Simulation summary

Calculations on In8P3As5 [Pm] (ordered Pm structure with 42% unlike-atom pairs) with DFT-r2SCAN yield an energy relative to the Amm2 order with 42% unlike pairs of 0.066 meV/atom.